Computed values

1. rhombohedral BiI₃, 2D form, 1 layer: PBEsol+D3 electron affinity 3.98 eV
2. PtNi₃Al₄ (No. 123), (110) slab, 10.2 Å film: DFT (PBEsol) specific surface energy 1.63 J m-2